Simulation summary

crystal & space group & system & method & D(E) averaged from about 0.2 eV below to about 0.2 eV above EF [states/eV per atom] & avg. Fermi velocity vF [10⁵ m/s] & spin polarization ratio near the Fermi energy [%] & highest spin magnetic moment among all atomic sites [μB] & measured \\
\hline
CoPt & P-3m1 & on the lattice of CoNi & DFT (LDA) & 0.741 & 4.870 & -10.36 & 1.602 & unstrained CoPt (CuAuI type, P4/mmm): ordered moment 1.6 μB (for Co, ordered) \\